Relaxed structures from a DFT study of these cases:
- an S vacancy with added 2 F near the interface of amorphous HfO2 on monolayer MoS2
- an S vacancy near the interface of amorphous HfO2 on monolayer MoS2

They can include metastable forms and reference structures, such as a clean host or a free molecule. Learned potentials proposed many of the starting structures, and made any amorphous part.

A periodic cell (F2H8Hf46Mo16O96S31, charge -4), relaxed in r2SCAN+rVV10:
199
Lattice="12.6898 0 0 0 10.9897 0 0 0 19.6023" pbc="T T T"
S 1.807 9.646 1.21
S 0.109 1.508 1.319
S 1.833 4.208 1.337
S 0.202 6.93 1.317
S 3.456 6.949 1.348
S 3.44 1.515 1.381
S 11.264 4.226 1.43
S 11.252 9.789 1.372
S 5.049 4.249 1.484
S 9.69 7.015 1.519
S 5.028 9.821 1.453
S 8.124 9.833 1.543
S 6.59 1.524 1.584
S 9.675 1.552 1.576
S 8.15 4.279 1.569
S 6.617 7.069 1.569
Mo 1.746 0.509 2.689
Mo 0.209 8.809 2.82
Mo 0.237 3.323 2.919
Mo 3.405 3.365 2.946
Mo 1.824 6.037 2.876
Mo 3.388 8.82 2.871
Mo 4.934 0.603 3.043
Mo 11.34 0.587 2.985
Mo 4.973 6.099 3.012
Mo 11.337 6.062 2.963
Mo 9.755 8.877 3.022
Mo 6.589 3.373 3.12
Mo 9.748 3.392 3.108
Mo 8.158 6.082 3.12
Mo 6.528 8.9 3.074
Mo 8.15 0.614 3.159
F 3.758 1.842 4.338
S 1.795 9.778 4.344
S 0.402 1.465 4.423
S 0.28 7.008 4.416
S 1.815 4.232 4.472
S 3.332 7.027 4.466
S 11.418 9.721 4.478
S 4.919 4.302 4.575
S 11.428 4.275 4.559
S 6.52 7.045 4.614
S 9.812 7.031 4.591
S 8.154 9.729 4.635
S 4.856 9.759 4.553
S 6.509 1.508 4.662
S 9.86 1.529 4.695
S 8.164 4.281 4.699
F 3.202 0.271 6.198
H 9.043 10.097 6.655
H 11.653 7.522 6.85
H 9.197 3.377 7.135
O 12.282 10.684 7.247
O 9.543 10.574 7.332
Hf 11.002 1.139 7.383
O 12.323 2.542 7.417
H 6.597 5.427 7.415
O 12.443 7.552 7.404
O 3.016 2.531 7.464
O 7.089 6.248 7.585
O 1.8 4.825 7.68
O 3.959 6.465 7.739
O 9.172 2.8 7.919
O 5.687 3.844 7.862
O 4.658 9.697 7.887
O 2.244 9.669 8.039
Hf 3.436 0.553 8.074
O 5.519 1.053 8.238
Hf 3.857 4.509 8.275
Hf 1.29 2.909 8.418
O 11.3 4.966 8.369
Hf 0.33 9.32 8.399
O 7.874 8.913 8.523
Hf 6.944 2.549 8.649
Hf 0.364 5.861 8.592
Hf 3.583 8.136 8.647
Hf 6.295 10.167 8.864
O 1.599 7.479 9.135
O 7.841 0.616 9.242
O 1.437 1.063 9.175
O 10.743 0.715 9.335
Hf 7.53 6.962 9.303
Hf 9.435 9.998 9.377
O 9.455 6.405 9.476
O 11.047 8.816 9.478
O 7.807 4.408 9.608
Hf 9.932 4.357 9.637
O 5.643 8.005 9.624
O 3.223 3.188 9.789
O 0.836 4.268 9.931
O 4.087 5.469 10.228
O 3.518 0.103 10.265
O 0.76 9.725 10.38
O 6.31 2.491 10.534
O 12.515 6.535 10.525
O 11.454 3.156 10.613
O 3.391 8.252 10.785
O 6.147 10.528 10.804
O 8.77 8.494 10.891
O 8.913 2.602 10.988
Hf 10.55 7.324 10.979
Hf 1.597 0.522 11.107
O 6.847 6.178 11.177
Hf 1.2 7.962 11.198
Hf 10.684 1.488 11.263
Hf 4.959 6.927 11.305
O 9.241 10.881 11.306
Hf 7.475 1.016 11.415
O 10.586 5.3 11.417
Hf 3.336 4.006 11.559
Hf 7.199 4.108 11.585
Hf 12.53 4.653 11.676
Hf 4.362 10.148 11.818
O 1.841 5.376 12.033
O 12.415 0.734 12.153
O 2.145 2.259 12.153
O 11.984 8.262 12.174
O 5.281 4.164 12.382
O 5.558 8.571 12.517
O 2.401 10.227 12.481
Hf 8.617 9.262 12.784
O 7.246 2.372 13.043
O 9.648 7.36 13.029
O 4.877 0.56 13.062
O 8.562 4.635 13.055
O 1.881 7.858 13.053
O 4.115 6.479 13.162
O 7.489 10.837 13.183
O 10.18 1.668 13.265
O 12.665 3.56 13.416
O 10.309 9.815 13.54
O 12.55 6.138 13.699
O 3.146 3.998 13.766
Hf 2.145 6.054 14.035
Hf 11.553 0.346 14.113
Hf 11.425 7.926 14.098
Hf 1.688 2.564 14.169
O 6.395 5.929 14.235
Hf 8.916 2.968 14.288
Hf 6.245 0.846 14.446
Hf 8.427 6.247 14.418
Hf 5.381 7.711 14.351
O 7.556 8.277 14.411
Hf 1.973 9.437 14.395
Hf 5.012 4.449 14.506
O 12.627 9.583 14.551
O 2.106 0.514 14.688
O 3.914 9.054 14.871
O 5.151 2.459 15.144
Hf 11.94 4.75 15.216
O 10.367 6.13 15.169
O 0.132 1.718 15.351
O 1.307 4.553 15.377
O 1.685 7.524 15.404
O 7.902 1.735 15.528
O 10.563 3.226 15.469
O 8.178 4.484 15.517
O 3.816 5.845 15.515
O 6.076 10.268 15.677
O 10.583 0.49 15.802
O 10.308 8.665 15.883
O 2.632 2.575 16.138
O 5.626 7.776 16.372
O 12.357 6.497 16.481
O 8.234 6.886 16.501
O 5.66 4.455 16.595
Hf 7.459 8.839 16.62
Hf 1.664 0.69 16.734
O 2.015 9.653 16.655
Hf 4.289 9.495 16.87
Hf 11.606 2.041 17.052
Hf 4.598 2.438 17.117
Hf 10.545 7.086 17.14
O 8.473 10.475 17.113
O 12.201 4.037 17.186
O 3.723 0.5 17.295
Hf 1.198 7.72 17.294
O 12.462 0.089 17.409
Hf 1.6 3.963 17.352
Hf 7.59 5.009 17.353
Hf 10.652 10.153 17.386
Hf 8.112 1.479 17.495
Hf 4.176 5.978 17.504
O 3.436 7.905 17.785
O 6.173 1.542 17.873
O 2.005 5.918 17.862
O 11.983 8.462 17.915
O 0.926 2.172 18.009
O 8.243 3.359 18.09
O 3.621 3.987 18.061
O 10.129 1.199 18.168
O 9.55 5.6 18.218
O 6.062 9.355 18.156
O 9.348 8.503 18.286
O 6.048 6 18.496
H 9.95 4.894 18.743
H 6.248 10.092 18.753
H 9.277 8.297 19.23
H 6.227 6.551 19.289

A periodic cell (F2H8Hf46Mo16O96S31, charge -4), relaxed in r2SCAN+rVV10:
199
Lattice="12.6898 0 0 0 10.9897 0 0 0 19.6023" pbc="T T T"
S 3.995 1.506 1.205
S 2.428 9.693 1.217
S 0.856 6.952 1.327
S 4.07 6.992 1.345
S 0.786 1.518 1.355
S 2.537 4.202 1.443
S 7.261 7.05 1.446
S 11.914 9.808 1.38
S 7.225 1.515 1.516
S 10.378 1.562 1.547
S 5.636 4.227 1.465
S 11.97 4.233 1.457
S 8.826 4.259 1.528
S 10.389 6.998 1.454
S 8.796 9.828 1.495
S 5.672 9.949 1.506
Mo 2.438 0.549 2.705
Mo 0.858 8.815 2.836
Mo 2.476 6.115 2.912
Mo 4.007 8.862 2.853
Mo 11.999 0.607 3.007
Mo 5.45 0.876 3.019
Mo 4.124 3.127 2.975
Mo 0.907 3.312 2.97
Mo 5.634 6.145 2.955
Mo 8.81 6.112 3.04
Mo 12.009 6.087 2.972
Mo 10.402 8.847 2.98
Mo 7.22 8.86 3.008
Mo 8.84 0.614 3.092
Mo 7.234 3.36 3.059
Mo 10.419 3.375 3.096
S 2.44 9.776 4.347
S 1.058 1.459 4.467
S 2.557 4.228 4.478
S 0.93 7.034 4.467
S 4.031 7.074 4.456
S 12.043 9.714 4.473
S 5.533 9.877 4.479
S 7.216 1.538 4.648
F 4.482 1.871 4.629
S 5.616 4.329 4.551
S 8.801 4.298 4.635
S 12.077 4.284 4.57
S 7.184 7.042 4.558
S 10.438 7.022 4.554
S 8.801 9.721 4.551
S 10.449 1.514 4.665
F 3.335 0.319 6.194
H 8.996 10.11 6.641
H 11.488 7.507 6.761
H 9.032 3.374 7.136
O 12.256 7.551 7.348
O 12.048 10.692 7.251
Hf 10.812 1.176 7.448
O 12.148 2.561 7.381
H 6.367 5.426 7.398
O 9.298 10.677 7.366
O 2.803 2.523 7.461
O 6.847 6.251 7.58
O 1.588 4.828 7.665
O 3.739 6.473 7.741
O 9.003 2.803 7.926
O 5.468 3.84 7.875
O 4.458 9.695 7.918
O 2.033 9.704 7.978
Hf 3.253 0.57 8.079
O 5.327 1.056 8.265
Hf 3.644 4.518 8.275
O 11.086 4.976 8.348
Hf 1.089 2.916 8.421
Hf 0.123 9.317 8.373
O 7.682 8.916 8.52
Hf 0.151 5.868 8.568
Hf 3.363 8.15 8.633
Hf 6.739 2.55 8.654
Hf 6.101 10.167 8.867
O 1.376 7.505 9.108
O 1.211 1.069 9.175
O 7.64 0.627 9.269
Hf 7.317 6.965 9.29
O 10.557 0.713 9.389
Hf 9.232 10.015 9.393
O 9.243 6.412 9.462
O 10.836 8.814 9.452
O 7.603 4.405 9.599
Hf 9.724 4.369 9.626
O 5.444 8.001 9.622
O 3.003 3.19 9.782
O 0.616 4.283 9.915
O 3.882 5.46 10.224
O 3.304 0.114 10.267
O 0.544 9.732 10.351
O 6.101 2.495 10.538
O 12.308 6.546 10.507
O 11.24 3.166 10.603
O 3.177 8.25 10.764
O 5.934 10.526 10.806
O 8.566 8.504 10.889
O 8.695 2.612 11.008
Hf 10.34 7.332 10.965
Hf 1.378 0.523 11.096
O 6.64 6.175 11.169
Hf 0.984 7.978 11.181
Hf 10.465 1.51 11.288
Hf 4.752 6.929 11.288
O 9.027 10.887 11.324
Hf 7.257 1.016 11.425
O 10.374 5.312 11.405
Hf 3.135 3.998 11.558
Hf 6.995 4.109 11.584
Hf 12.318 4.662 11.665
Hf 4.147 10.152 11.817
O 1.633 5.354 12.025
O 1.935 2.253 12.14
O 12.204 0.737 12.162
O 11.771 8.27 12.162
O 5.076 4.155 12.384
O 5.336 8.569 12.507
O 2.176 10.208 12.462
Hf 8.401 9.258 12.786
O 9.431 7.356 13.022
O 1.663 7.844 13.036
O 4.658 0.554 13.072
O 7.024 2.365 13.057
O 8.354 4.625 13.057
O 3.896 6.472 13.141
O 7.27 10.831 13.194
O 9.96 1.66 13.284
O 12.439 3.549 13.396
O 10.096 9.804 13.539
O 12.327 6.128 13.671
O 2.937 3.98 13.759
Hf 1.936 6.044 14.016
Hf 11.344 0.331 14.104
Hf 1.464 2.554 14.148
Hf 11.207 7.914 14.088
O 6.177 5.919 14.221
Hf 8.684 2.955 14.301
Hf 5.158 7.697 14.336
Hf 8.207 6.244 14.41
O 7.33 8.271 14.404
Hf 1.755 9.422 14.379
Hf 6.029 0.836 14.46
Hf 4.801 4.432 14.504
O 12.409 9.567 14.549
O 1.87 0.501 14.668
O 3.694 9.051 14.859
O 4.935 2.45 15.157
Hf 11.714 4.741 15.189
O 10.146 6.119 15.16
O 12.595 1.711 15.336
O 1.084 4.543 15.344
O 1.474 7.51 15.385
O 10.34 3.222 15.466
O 7.956 4.48 15.514
O 3.597 5.832 15.497
O 7.674 1.731 15.557
O 5.846 10.261 15.694
O 10.357 0.484 15.786
O 10.098 8.651 15.87
O 2.403 2.557 16.116
O 5.39 7.757 16.349
O 12.14 6.495 16.45
O 8.012 6.882 16.486
O 5.444 4.466 16.595
Hf 7.224 8.829 16.628
O 1.787 9.641 16.643
Hf 1.43 0.679 16.713
Hf 4.059 9.482 16.864
Hf 11.372 2.04 17.031
Hf 4.367 2.416 17.124
Hf 10.33 7.072 17.134
O 8.245 10.47 17.1
O 11.978 4.04 17.16
O 3.486 0.488 17.282
Hf 1.377 3.955 17.309
Hf 7.366 5.01 17.345
Hf 0.979 7.703 17.275
Hf 10.42 10.148 17.348
O 12.231 0.081 17.394
Hf 7.869 1.47 17.535
Hf 3.962 5.972 17.486
O 1.783 5.896 17.841
O 3.199 7.887 17.774
O 5.935 1.544 17.894
O 11.762 8.44 17.916
O 0.683 2.174 17.981
O 3.399 3.982 18.029
O 8.013 3.362 18.094
O 9.899 1.191 18.159
O 9.321 5.6 18.211
O 5.815 9.293 18.152
O 9.115 8.485 18.254
O 5.839 6.034 18.482
H 9.68 4.884 18.75
H 5.954 9.856 18.933
H 6.032 6.607 19.239
H 9.009 8.384 19.208

A periodic cell (F2H8Hf46Mo16O96S31, charge -3, net moment 1 μB), relaxed in r2SCAN+rVV10:
199
Lattice="12.6898 0 0 0 10.9897 0 0 0 19.6023" pbc="T T T"
S 1.835 9.647 1.238
S 0.16 1.502 1.334
S 0.236 6.933 1.343
S 3.479 1.514 1.398
S 1.873 4.206 1.367
S 3.485 6.949 1.376
S 11.285 9.783 1.403
S 11.314 4.229 1.461
S 5.081 4.262 1.489
S 9.737 7.005 1.523
S 5.058 9.783 1.461
S 6.611 1.529 1.595
S 9.716 1.549 1.569
S 8.188 4.282 1.58
S 6.654 7.056 1.573
S 8.16 9.829 1.553
Mo 1.796 0.505 2.714
Mo 0.282 3.307 2.943
Mo 1.855 6.045 2.904
Mo 0.253 8.801 2.852
Mo 3.408 8.811 2.899
Mo 4.948 0.556 3.049
Mo 11.372 0.605 2.999
Mo 3.465 3.376 2.976
Mo 5.018 6.104 3.03
Mo 11.377 6.079 2.989
Mo 9.773 8.85 3.037
Mo 6.607 3.392 3.127
Mo 9.786 3.365 3.114
Mo 8.205 6.102 3.129
Mo 6.573 8.875 3.081
Mo 8.199 0.626 3.156
S 0.444 1.453 4.444
F 3.794 1.867 4.35
S 1.829 9.778 4.38
S 1.853 4.231 4.498
S 0.317 7.01 4.451
S 3.371 7.019 4.493
S 11.436 9.723 4.49
S 4.964 4.316 4.604
S 11.459 4.267 4.566
S 6.564 7.041 4.631
S 9.847 7.025 4.62
S 4.897 9.728 4.582
S 8.184 9.739 4.636
S 6.53 1.503 4.653
S 9.881 1.523 4.696
S 8.204 4.281 4.701
F 3.242 0.267 6.178
H 9.04 10.091 6.674
H 11.554 7.516 6.95
H 9.213 3.378 7.148
O 12.268 10.68 7.236
O 9.533 10.592 7.336
Hf 10.999 1.139 7.428
O 3.004 2.525 7.449
O 12.322 2.542 7.385
H 6.591 5.413 7.436
O 12.404 7.547 7.405
O 7.085 6.241 7.572
O 1.791 4.827 7.67
O 3.951 6.467 7.725
O 9.176 2.785 7.918
O 5.677 3.843 7.851
O 4.65 9.695 7.882
O 2.232 9.671 8.015
Hf 3.428 0.551 8.067
O 5.511 1.05 8.23
Hf 3.848 4.513 8.273
Hf 1.282 2.908 8.408
O 11.285 4.962 8.357
Hf 0.32 9.316 8.395
O 7.868 8.914 8.511
Hf 6.933 2.547 8.649
Hf 0.352 5.856 8.59
Hf 3.571 8.136 8.638
Hf 6.285 10.165 8.861
O 1.584 7.484 9.117
O 7.833 0.617 9.241
O 1.42 1.061 9.164
Hf 7.521 6.963 9.295
O 10.752 0.703 9.358
Hf 9.422 9.995 9.388
O 9.445 6.407 9.47
O 11.033 8.814 9.471
O 7.799 4.403 9.597
Hf 9.922 4.359 9.637
O 5.635 8.004 9.616
O 3.206 3.187 9.776
O 0.82 4.266 9.92
O 4.079 5.465 10.218
O 3.504 0.102 10.253
O 0.747 9.725 10.37
O 6.295 2.492 10.529
O 12.506 6.535 10.519
O 11.443 3.154 10.608
O 3.379 8.248 10.774
O 6.135 10.528 10.799
O 8.757 8.496 10.885
O 8.901 2.604 10.991
Hf 10.54 7.324 10.975
Hf 1.583 0.523 11.098
O 6.836 6.177 11.166
Hf 1.189 7.963 11.189
Hf 10.672 1.494 11.277
Hf 4.948 6.926 11.297
O 9.229 10.883 11.309
Hf 7.461 1.017 11.413
O 10.576 5.3 11.413
Hf 3.326 4 11.551
Hf 7.188 4.109 11.578
Hf 12.52 4.651 11.671
Hf 4.349 10.149 11.808
O 1.833 5.37 12.022
O 2.133 2.258 12.143
O 12.406 0.733 12.159
O 11.974 8.264 12.168
O 5.271 4.168 12.376
O 5.544 8.57 12.509
O 2.387 10.225 12.47
Hf 8.607 9.265 12.78
O 4.862 0.566 13.05
O 7.231 2.374 13.039
O 9.635 7.362 13.024
O 1.869 7.855 13.043
O 8.549 4.639 13.051
O 4.104 6.479 13.156
O 7.476 10.838 13.178
O 10.168 1.668 13.273
O 12.651 3.556 13.41
O 10.299 9.814 13.54
O 12.537 6.134 13.688
O 3.135 3.994 13.757
Hf 2.134 6.05 14.022
Hf 11.545 0.341 14.114
Hf 11.415 7.924 14.09
Hf 1.677 2.56 14.159
O 6.383 5.931 14.236
Hf 8.903 2.973 14.28
Hf 5.368 7.713 14.342
Hf 6.229 0.849 14.433
Hf 8.415 6.251 14.413
O 7.543 8.281 14.407
Hf 1.961 9.435 14.382
Hf 5.001 4.447 14.497
O 12.615 9.579 14.554
O 2.093 0.512 14.681
O 3.9 9.054 14.861
O 5.141 2.461 15.144
Hf 11.926 4.75 15.206
O 10.353 6.132 15.165
O 0.122 1.716 15.35
O 1.293 4.55 15.366
O 1.68 7.52 15.392
O 7.888 1.738 15.519
O 10.549 3.227 15.47
O 8.17 4.488 15.516
O 3.799 5.836 15.508
O 6.062 10.268 15.664
O 10.567 0.493 15.802
O 10.297 8.67 15.883
O 2.624 2.572 16.131
O 5.608 7.777 16.371
O 12.345 6.501 16.466
O 8.22 6.896 16.503
O 5.648 4.458 16.596
Hf 7.438 8.851 16.601
O 2.004 9.652 16.649
Hf 1.652 0.689 16.727
Hf 4.268 9.491 16.859
Hf 11.595 2.044 17.044
Hf 4.588 2.434 17.113
Hf 10.534 7.088 17.133
O 8.455 10.477 17.128
O 12.19 4.04 17.183
O 3.71 0.499 17.297
Hf 1.59 3.962 17.336
Hf 7.572 5.016 17.343
Hf 1.187 7.717 17.278
O 12.45 0.09 17.412
Hf 10.641 10.154 17.375
Hf 8.106 1.49 17.479
Hf 4.16 5.976 17.489
O 3.423 7.903 17.792
O 6.166 1.533 17.876
O 1.991 5.914 17.863
O 11.98 8.456 17.919
O 0.916 2.175 18.009
O 8.219 3.369 18.101
O 3.61 3.983 18.062
O 6.041 9.387 18.146
O 10.117 1.21 18.171
O 9.538 5.604 18.222
O 9.357 8.507 18.295
O 6.027 6.007 18.499
H 6.227 10.194 18.645
H 9.938 4.862 18.692
H 6.214 6.609 19.244
H 9.294 8.311 19.239

A periodic cell (F2H8Hf46Mo16O96S31, charge -3, net moment 1 μB), relaxed in r2SCAN+rVV10:
199
Lattice="12.6898 0 0 0 10.9897 0 0 0 19.6023" pbc="T T T"
S 4.091 1.425 1.417
S 7.364 1.433 1.388
S 5.682 4.15 1.416
S 2.465 4.16 1.428
S 0.894 6.916 1.402
S 4.09 6.886 1.396
S 5.696 9.607 1.39
S 2.49 9.665 1.377
S 12.007 9.717 1.449
S 0.927 1.416 1.5
S 10.478 1.455 1.548
S 8.884 4.165 1.517
S 12.007 4.162 1.48
S 7.303 6.905 1.456
S 10.438 6.92 1.469
S 8.864 9.711 1.497
Mo 5.746 0.466 2.819
Mo 4.089 8.732 2.937
Mo 2.543 0.438 2.987
Mo 8.861 0.546 3.049
Mo 7.252 3.235 3.001
Mo 0.918 3.285 3.036
Mo 4.069 3.306 2.967
Mo 2.501 6.005 2.955
Mo 5.681 5.976 2.975
Mo 8.858 6.007 3.041
Mo 12.027 6.008 3.012
Mo 0.926 8.745 2.95
Mo 7.245 8.738 2.986
Mo 10.454 8.753 3.01
Mo 12.042 0.508 3.071
Mo 10.457 3.278 3.092
F 3.699 1.764 4.29
S 7.128 1.403 4.545
S 5.655 4.15 4.55
S 2.523 4.224 4.543
S 0.953 6.931 4.524
S 4.096 6.92 4.502
S 2.523 9.603 4.518
S 8.825 9.649 4.534
S 12.063 9.627 4.545
S 5.623 9.732 4.489
S 0.997 1.4 4.565
S 8.81 4.175 4.602
S 12.056 4.215 4.612
S 7.228 6.926 4.552
S 10.449 6.933 4.583
S 10.438 1.432 4.665
F 3.503 0.321 6.194
H 8.994 10.116 6.646
H 11.43 7.528 6.831
H 9.037 3.403 7.138
O 12.037 10.705 7.245
O 2.779 2.513 7.443
O 12.143 2.575 7.36
H 6.354 5.436 7.43
O 12.243 7.571 7.351
O 9.286 10.703 7.357
Hf 10.806 1.19 7.464
O 6.839 6.268 7.571
O 1.587 4.84 7.654
O 3.735 6.495 7.736
O 8.996 2.818 7.917
O 5.456 3.858 7.861
O 4.464 9.701 7.926
O 2.033 9.735 7.957
Hf 3.255 0.582 8.075
O 5.327 1.076 8.269
Hf 3.636 4.544 8.28
O 11.084 4.992 8.341
Hf 1.078 2.926 8.417
Hf 0.123 9.339 8.377
O 7.68 8.935 8.511
Hf 0.15 5.883 8.566
Hf 3.362 8.168 8.637
Hf 6.731 2.575 8.66
Hf 6.104 10.188 8.866
O 1.372 7.531 9.094
O 1.184 1.086 9.178
O 7.64 0.655 9.265
Hf 7.312 6.983 9.286
O 10.56 0.727 9.394
O 10.833 8.836 9.444
Hf 9.228 10.033 9.393
O 9.241 6.434 9.455
O 7.594 4.432 9.592
Hf 9.719 4.393 9.625
O 5.441 8.012 9.625
O 2.997 3.208 9.77
O 0.618 4.305 9.91
O 3.874 5.482 10.219
O 3.298 0.137 10.253
O 0.545 9.749 10.352
O 6.091 2.524 10.538
O 12.304 6.565 10.5
O 11.239 3.188 10.595
O 3.172 8.268 10.764
O 5.936 10.547 10.803
O 8.563 8.529 10.879
O 8.692 2.642 10.998
Hf 10.336 7.354 10.959
Hf 1.367 0.547 11.097
O 6.639 6.201 11.171
Hf 0.981 7.991 11.177
Hf 10.46 1.538 11.289
Hf 4.748 6.947 11.294
O 9.024 10.913 11.318
Hf 7.254 1.044 11.418
O 10.37 5.333 11.402
Hf 3.124 4.018 11.552
Hf 6.988 4.138 11.582
Hf 12.314 4.683 11.66
Hf 4.142 10.181 11.806
O 1.628 5.386 12.017
O 1.924 2.282 12.137
O 12.197 0.762 12.164
O 11.765 8.293 12.155
O 5.066 4.196 12.379
O 5.331 8.597 12.501
O 2.177 10.239 12.46
Hf 8.398 9.293 12.773
O 4.652 0.602 13.041
O 7.021 2.4 13.048
O 9.424 7.387 13.014
O 1.651 7.873 13.033
O 8.344 4.658 13.057
O 3.892 6.505 13.155
O 7.27 10.867 13.183
O 9.952 1.695 13.281
O 12.433 3.576 13.395
O 10.091 9.836 13.533
O 12.32 6.155 13.669
O 2.926 4.011 13.754
Hf 1.924 6.073 14.013
Hf 11.334 0.364 14.103
Hf 1.457 2.583 14.147
Hf 11.199 7.945 14.079
O 6.167 5.961 14.233
Hf 8.678 2.991 14.299
Hf 5.156 7.746 14.333
Hf 6.019 0.883 14.43
Hf 8.2 6.277 14.404
O 7.329 8.31 14.395
Hf 1.737 9.455 14.369
Hf 4.787 4.476 14.499
O 12.396 9.598 14.551
O 1.862 0.532 14.669
O 3.673 9.073 14.846
O 4.926 2.491 15.152
Hf 11.706 4.775 15.189
O 10.137 6.156 15.156
O 12.588 1.741 15.343
O 1.074 4.571 15.347
O 1.461 7.54 15.382
O 10.331 3.256 15.469
O 7.949 4.517 15.517
O 3.574 5.856 15.506
O 7.657 1.777 15.554
O 5.835 10.285 15.624
O 10.341 0.522 15.784
O 10.081 8.692 15.865
O 2.396 2.587 16.121
O 5.384 7.807 16.362
O 12.126 6.526 16.451
O 7.999 6.929 16.479
O 5.426 4.5 16.602
Hf 7.214 8.887 16.578
O 1.769 9.672 16.642
Hf 1.414 0.71 16.716
Hf 4.031 9.509 16.84
Hf 11.364 2.077 17.032
Hf 4.36 2.445 17.113
Hf 10.312 7.108 17.128
O 8.221 10.521 17.115
O 11.97 4.072 17.165
O 3.474 0.519 17.283
Hf 1.366 3.981 17.311
Hf 7.342 5.064 17.334
Hf 0.961 7.732 17.265
Hf 10.401 10.183 17.334
O 12.211 0.117 17.404
Hf 7.865 1.532 17.53
Hf 3.938 5.997 17.485
O 3.192 7.922 17.786
O 5.918 1.535 17.908
O 1.77 5.925 17.854
O 11.75 8.473 17.916
O 0.677 2.203 17.999
O 3.39 4 18.046
O 7.949 3.418 18.122
O 5.796 9.474 18.09
O 9.878 1.255 18.159
O 9.306 5.631 18.206
O 9.109 8.52 18.242
O 5.814 6.087 18.483
H 5.966 10.331 18.51
H 9.669 4.893 18.71
H 6.006 6.698 19.208
H 8.991 8.481 19.2
